First-principles data

At the r²SCAN+rVV10 level, an F atom (in F4S, which has no bond to the surface; bonded to S; one of 2 alike) of reacted SF6 (split into F4S (with no bond to the surface) and 2 × F (on Ti)) on TiN(111), with a full layer of NH in the places of the next N (coverage 1.08 per nm²) (remark: an idealized termination; other products may be lower) shows a bond length d(F-S) of 1.57 Å and a z coordinate relative to the highest non-hydrogen atom of the slab without adsorbate of 4.9 Å.